Computed values

formula & case & theory & remark & result \\
\hline
step NH$_3$* + F* → NH$_2$* + HF* on Rh(111) with a preadsorbed F coverage of 11.9 nm⁻² & 1.01 nm² surface supercell & optB88-vdW//rev-vdW-DF2 & not checked against measurements; an adsorbed state may be short-lived; the layer rearranges into a higher form than its reference, and a lower one may exist & reaction energy with each species adsorbed separately -0.08 eV \\
reaction AlH(CH$_3$)Cl* → AlHCl* + CH$_3$* on Al/Cu-terminated η2-CuAl(001) (axes b < c < a) & - & r2SCAN+rVV10//rev-vdW-DF2 & this method puts whole depositions too far uphill & reaction energy with each species adsorbed separately 0.34 eV \\
the reaction Al(C2H5)2* → Al(C2H5)* + C2H5* on Al/Cu-terminated θ-CuAl2(101) & - & optB88-vdW//rev-vdW-DF2 & this method puts whole depositions too far uphill & reaction energy with each species adsorbed separately -0.02 eV \\
the reaction CF3C(O)CO* → CF3CO* + CO* on Ir(100) & - & RPBE//rev-vdW-DF2 & not checked against measurements & reaction energy with each species adsorbed separately -1.71 eV \\
α-cristobalite SiO2(101) with 4.9 NH2 per nm² & etch step (*O)2SiF2 + HCl(g) → (*O)SiClF2 + *OH (HCl breaking the Si-O back bond; once the site has reacted with 1 HF), 1.63 nm² cell & r2SCAN+rVV10 & not checked against measurements; the surface is metastable, as it has a lower form & energy change on forming the product from the separated reactants 0.49 eV; ΔE$_{rxn}$ (separated reactants → product, best site found) 0.02 eV \\
reaction HfH(Cp)* → HfH* + (Cp)* on Hf/N-terminated HfN(100) & - & optB88-vdW//rev-vdW-DF2 & this method puts whole depositions too far uphill & reaction energy with each species adsorbed separately 1.17 eV \\
the reaction Si2H6* → SiH3SiH2* + H* on Ru(0001) precovered with 2.5 acac per nm² & 1.59 nm² cell, acac: acetylacetonate & RPBE//rev-vdW-DF2 & not checked against measurements; an adsorbate has partly split; an adsorbed state may be short-lived; it may split as it lands & reaction energy with each species adsorbed separately -0.52 eV \\
AlHF$_2$(a) → AlF$_2$(a) + H(a) on the Al-terminated (100) face of NiAl & - & optB88-vdW//rev-vdW-DF2 & this method puts whole depositions too far uphill & reaction energy with each species adsorbed separately 0.04 eV \\